| Formula | Functional | Remark | Result | measured |
|---|---|---|---|---|
| junction between In$_{x}$Ga$_{1-x}$As (x = 0.8125) and In$_{0.6875}$Al$_{0.125}$Ga$_{0.1875}$As$_{0.5}$P$_{0.5}$ grown on InP(001) | HSE06 with spin–orbit coupling | - | electron barrier from the first layer into the second 0.411 eV; hole barrier from the first layer into the second 0.337 eV; theoretical first layer's gap 0.421 eV; theoretical second layer's gap 1.17 eV | - |
| junction between ZnS$_{1-x}$Te$_{x}$ (x = 0.0625) and AlP$_{1-x}$Sb$_{x}$ (x = 0.0625) grown on ZnS(110) | HSE06 with spin–orbit coupling | this method failed a lab check: barrier for electrons | electron barrier from the first layer into the second -0.613 eV | - |
| junction between In$_{x}$Al$_{1-x}$N (x = 0.0625) and Al$_{x}$Ga$_{1-x}$N (x = 0.0625) grown on Al$_{0.0625}$Ga$_{0.9375}$N(0001) | HSE06 with spin–orbit coupling | - | electron barrier from the first layer into the second -0.896 eV; theoretical first layer's gap 4.75 eV; theoretical second layer's gap 3.36 eV | - |
| junction between In$_{0.3125}$Al$_{0.3125}$Ga$_{0.375}$N and Al$_{x}$Ga$_{1-x}$N (x = 0.5) grown on GaN(0001) | HSE06 with spin–orbit coupling | - | electron barrier from the first layer into the second 1.04 eV; theoretical first layer's gap 2.72 eV; theoretical second layer's gap 4.12 eV | - |
| junction between KTa$_{x}$Nb$_{1-x}$O$_{3}$ (x = 0.5) and Y$_{0.5}$Bi$_{0.5}$Al$_{0.25}$Sc$_{0.75}$O$_{3}$ grown on GdScO$_{3}$(001) | a dielectric-dependent hybrid with spin–orbit coupling | this method failed a lab check: barrier for electrons | electron barrier from the first layer into the second 1.76 eV | - |
| Al0.1875Ga0.8125As/In0.5Al0.4375Ga0.0625As on In0.375Al0.625As(001) | HSE06 with spin–orbit coupling | - | electron barrier from the first layer into the second 0.00507 eV; hole barrier from the first layer into the second 0.235 eV; theoretical first layer's gap 1.10 eV; theoretical second layer's gap 1.34 eV | - |
| junction between In$_{0.375}$Ga$_{0.625}$As$_{0.625}$P$_{0.375}$ and Al$_{0.0625}$Ga$_{0.9375}$As$_{0.3125}$P$_{0.6875}$ grown on GaAs(001) | HSE06 with spin–orbit coupling | - | electron barrier from the first layer into the second 0.280 eV; hole barrier from the first layer into the second 0.150 eV; theoretical first layer's gap 1.25 eV; theoretical second layer's gap 1.68 eV | - |
| junction between In$_{0.5625}$Al$_{0.4375}$As$_{0.125}$P$_{0.875}$ and In$_{x}$Ga$_{1-x}$P (x = 0.9375) grown on InP(001) | HSE06 with spin–orbit coupling | - | electron barrier from the first layer into the second -0.424 eV; hole barrier from the first layer into the second -0.0380 eV; theoretical first layer's gap 1.83 eV; theoretical second layer's gap 1.36 eV | - |
| In0.0625Al0.9375As/In0.875Ga0.125P on InP(001) | HSE06 with spin–orbit coupling | - | electron barrier from the first layer into the second -0.368 eV; hole barrier from the first layer into the second 0.0539 eV; theoretical first layer's gap 1.66 eV; theoretical second layer's gap 1.35 eV | - |
| junction between In$_{x}$Al$_{1-x}$As (x = 0.1875) and In$_{x}$Ga$_{1-x}$As (x = 0.5) grown on InP(001) | HSE06 with spin–orbit coupling | - | electron barrier from the first layer into the second -0.742 eV; hole barrier from the first layer into the second -0.359 eV; theoretical first layer's gap 1.75 eV; theoretical second layer's gap 0.652 eV | - |
| Zn0.375Cd0.625Se/Zn0.5625Cd0.3125Mg0.125Se on InP(001) | HSE06 with spin–orbit coupling | - | electron barrier from the first layer into the second 0.293 eV; hole barrier from the first layer into the second 0.0846 eV; theoretical first layer's gap 1.62 eV; theoretical second layer's gap 2.00 eV | - |
| junction between GaSb and In$_{0.8125}$Ga$_{0.1875}$As$_{0.875}$Sb$_{0.125}$ grown on GaSb(001) | HSE06 with spin–orbit coupling | - | electron barrier from the first layer into the second -0.875 eV; hole barrier from the first layer into the second 0.427 eV; theoretical first layer's gap 0.589 eV; theoretical second layer's gap 0.141 eV | - |
| junction between Al$_{x}$Ga$_{1-x}$P (x = 0.5) and Al$_{x}$Ga$_{1-x}$P (x = 0.9375) grown on GaP(110) | HSE06 with spin–orbit coupling | - | electron barrier from the first layer into the second -0.264 eV; hole barrier from the first layer into the second 0.255 eV; theoretical first layer's gap 2.20 eV; theoretical second layer's gap 2.19 eV | - |
| junction between In$_{x}$Ga$_{1-x}$As (x = 0.5625) and In$_{0.75}$Al$_{0.25}$As$_{0.6875}$P$_{0.3125}$ grown on InAs(001) | HSE06 with spin–orbit coupling | - | electron barrier from the first layer into the second 0.388 eV; hole barrier from the first layer into the second 0.264 eV; theoretical first layer's gap 0.208 eV; theoretical second layer's gap 0.860 eV | - |
| junction between ZnTe and CdS grown on InP(110) | HSE06 with spin–orbit coupling | - | electron barrier from the first layer into the second -1.46 eV; hole barrier from the first layer into the second 1.57 eV; theoretical first layer's gap 1.97 eV; theoretical second layer's gap 2.09 eV | - |
| junction between Zn$_{x}$Cd$_{1-x}$Se (x = 0.375) and Hg$_{0.125}$Zn$_{0.5625}$Cd$_{0.1875}$Mg$_{0.125}$Se$_{0.6875}$Te$_{0.3125}$ grown on InP(001) | HSE06 with spin–orbit coupling | - | electron barrier from the first layer into the second 0.214 eV; hole barrier from the first layer into the second -0.420 eV; theoretical first layer's gap 1.62 eV; theoretical second layer's gap 1.41 eV | - |
| junction between Zn$_{x}$Cd$_{1-x}$Se (x = 0.5) and Zn$_{0.25}$Cd$_{0.3125}$Mg$_{0.4375}$S$_{0.5}$Se$_{0.5}$ grown on InP(001) | HSE06 with spin–orbit coupling | - | electron barrier from the first layer into the second 0.410 eV; hole barrier from the first layer into the second 0.524 eV; theoretical first layer's gap 1.75 eV; theoretical second layer's gap 2.68 eV | - |
| junction between In$_{x}$Ga$_{1-x}$As (x = 0.1875) and Al$_{0.5}$Ga$_{0.5}$As$_{0.3125}$P$_{0.6875}$ grown on GaAs(001) | HSE06 with spin–orbit coupling | - | electron barrier from the first layer into the second 0.227 eV; hole barrier from the first layer into the second 0.564 eV; theoretical first layer's gap 1.03 eV; theoretical second layer's gap 1.83 eV | - |
| Ge0.875Sn0.125/Ge on Si0.5Ge0.5(001) | HSE06 with spin–orbit coupling | - | electron barrier from the first layer into the second 0.129 eV; hole barrier from the first layer into the second 0.258 eV; theoretical second layer's gap 0.681 eV | - |
| junction between In$_{0.5625}$Al$_{0.4375}$As$_{0.4375}$P$_{0.5625}$ and In$_{x}$Al$_{1-x}$As (x = 0.5) grown on In$_{0.5625}$Ga$_{0.4375}$As(110) | HSE06 with spin–orbit coupling | - | electron barrier from the first layer into the second -0.0457 eV; hole barrier from the first layer into the second -0.117 eV; theoretical first layer's gap 1.56 eV; theoretical second layer's gap 1.39 eV | - |
| junction between GaAs and ZnSe grown on Ge(110) | HSE06 with spin–orbit coupling | this method failed a lab check: barrier for electrons | electron barrier from the first layer into the second 0.0566 eV | the interface of GaAs with ZnSe: conduction band offset = 0.059 eV (in size, 298 K, transverse acoustoelectric voltage spectroscopy) |
| junction between In$_{x}$Al$_{1-x}$As (x = 0.8125) and AlSb grown on InAs(001) | HSE06 with spin–orbit coupling | - | electron barrier from the first layer into the second 1.12 eV; hole barrier from the first layer into the second -0.294 eV; theoretical first layer's gap 0.589 eV; theoretical second layer's gap 1.42 eV | - |
| junction between CdS and Hg$_{0.625}$Zn$_{0.1875}$Mg$_{0.1875}$S grown on InP(110) | HSE06 with spin–orbit coupling | - | electron barrier from the first layer into the second -0.510 eV; hole barrier from the first layer into the second -0.300 eV; theoretical first layer's gap 2.09 eV; theoretical second layer's gap 1.28 eV | - |
| β-Al0.75In0.5Ga0.75O3/β-Ga2O3 on β-Al0.75In0.5Ga0.75O3(−201) | a dielectric-dependent hybrid with spin–orbit coupling | - | electron barrier from the first layer into the second -0.372 eV; theoretical first layer's gap 4.96 eV; theoretical second layer's gap 4.78 eV | - |